DFT results

Ba2CuFe2F14 (C2/c, #15) by r2SCAN+U -> mean Bader charge (Ba) 1.78 e, mean Bader charge (Cu) 1.74 e, mean Bader charge (Fe) 2.18 e, mean Bader charge (F) -0.69 e
Rb2MnNp2S6 (C2/m) by r2SCAN+rVV10 -> mean Bader charge (Rb) 0.82 e, mean Bader charge (Mn) 1.29 e, mean Bader charge (Np) 2.05 e, mean Bader charge (S) -1.17 e
RhSbSe (Pca21, #29) by DFT (r2SCAN) -> mean Bader charge (Rh) -0.19 e, mean Bader charge (Sb) 0.62 e, mean Bader charge (Se) -0.44 e
C8H6Br3NO (Pca21) by r2SCAN+rVV10 -> mean Bader charge (C) 0.22 e, mean Bader charge (H) 0.14 e, mean Bader charge (O) -1.23 e, mean Bader charge (N) -1.34 e, mean Bader charge (Br) -0.02 e
Pd4Au3Sn (I4/mmm, #139) by DFT (r2SCAN) -> mean Bader charge (Pd) -0.08 e, mean Bader charge (Au) -0.20 e, mean Bader charge (Sn) 0.92 e
BaPd2Au (R-3m, #166) by DFT (r2SCAN) -> mean Bader charge (Ba) 1.34 e, mean Bader charge (Pd) -0.40 e, mean Bader charge (Au) -0.55 e
Pd8Au2Te (C2/m, #12) by DFT (r2SCAN) -> mean Bader charge (Pd) -0.02 e, mean Bader charge (Au) -0.14 e, mean Bader charge (Te) 0.45 e
K3Pu2ZrSe6 (C2/m) by r2SCAN+rVV10 -> mean Bader charge (K) 0.79 e, mean Bader charge (Pu) 1.64 e, mean Bader charge (Zr) 1.98 e, mean Bader charge (Se) -1.27 e
TlSb(CO3)2 (C2/c) by r2SCAN+rVV10 -> mean Bader charge (Tl) 0.84 e, mean Bader charge (Sb) 2.06 e, mean Bader charge (C) 2.32 e, mean Bader charge (O) -1.26 e
SmGG (Ia-3d, #230) by DFT (r2SCAN) -> mean Bader charge (Sm) 2.23 e, mean Bader charge (Ga) 1.95 e, mean Bader charge (O) -1.37 e
MgPt5Au2 (I4/mmm) by DFT (r2SCAN) -> mean Bader charge (Mg) 1.66 e, mean Bader charge (Pt) -0.34 e, mean Bader charge (Au) 0.02 e
Ca2CoPoO6 (P21/c, #14) by r2SCAN+U -> mean Bader charge (Ca) 1.61 e, mean Bader charge (Co) 1.47 e, mean Bader charge (Po) 2.90 e, mean Bader charge (O) -1.27 e
Na3CePu3S8 (R-3m, #166) by r2SCAN+rVV10 -> mean Bader charge (Na) 0.86 e, mean Bader charge (Ce) 1.93 e, mean Bader charge (Pu) 1.83 e, mean Bader charge (S) -1.25 e
FeGaRuO6 (P-31c, #163) by r2SCAN+U -> mean Bader charge (Fe) 1.99 e, mean Bader charge (Ga) 2.02 e, mean Bader charge (Ru) 2.24 e, mean Bader charge (O) -1.04 e
C16H16Cl2O2Sn (Cc) by r2SCAN+rVV10 -> mean Bader charge (Sn) 1.83 e, mean Bader charge (H) 0.05 e, mean Bader charge (C) 0.02 e, mean Bader charge (O) -1.28 e, mean Bader charge (Cl) -0.22 e
K2BrCl (R-3m, #166) by r2SCAN+rVV10 -> mean Bader charge (K) 0.84 e, mean Bader charge (Br) -0.83 e, mean Bader charge (Cl) -0.85 e
Hf2Zr4C3P3 (C2/c, #15) by DFT (r2SCAN) -> mean Bader charge (Hf) 1.92 e, mean Bader charge (Zr) 1.85 e, mean Bader charge (C) -2.15 e, mean Bader charge (P) -1.59 e
K2BiPuO6 (Fm-3m) by r2SCAN+U -> mean Bader charge (K) 0.87 e, mean Bader charge (Bi) 2.10 e, mean Bader charge (Pu) 2.73 e, mean Bader charge (O) -1.09 e
YNi2Ga3 (P6/mmm, #191) by DFT (r2SCAN) -> mean Bader charge (Y) 1.66 e, mean Bader charge (Ni) -0.48 e, mean Bader charge (Ga) -0.24 e
FeGeSe (P21/c, #14) by DFT (r2SCAN) -> mean Bader charge (Fe) 0.27 e, mean Bader charge (Ge) 0.28 e, mean Bader charge (Se) -0.55 e
Fe4CuZn5 (P4/mmm, #123) by DFT (r2SCAN) -> mean Bader charge (Fe) 0.10 e, mean Bader charge (Cu) -0.13 e, mean Bader charge (Zn) -0.05 e
K2Pd3PaS6 (Fmmm, #69) by DFT (r2SCAN) -> mean Bader charge (K) 0.86 e, mean Bader charge (Pd) 0.26 e, mean Bader charge (Pa) 2.26 e, mean Bader charge (S) -0.79 e
Ca8AuZn2 (Cm, #8) by DFT (r2SCAN) -> mean Bader charge (Ca) 1.08 e, mean Bader charge (Au) -2.97 e, mean Bader charge (Zn) -2.71 e
RbPbVS4 (P21/m, #11) by r2SCAN+rVV10 -> mean Bader charge (Rb) 0.84 e, mean Bader charge (Pb) 1.16 e, mean Bader charge (V) 1.60 e, mean Bader charge (S) -0.90 e